Calculated properties

When barium nickelate [P63mc] (+3% strain along the [11-20] axis, no transverse cell relaxation) is calculated with HSE, the calculated band gap is 3.24 eV. When SrBa3S4 [P4/mmm] is calculated with r²SCAN, the average volume per atom is 31.9 Å³ per atom.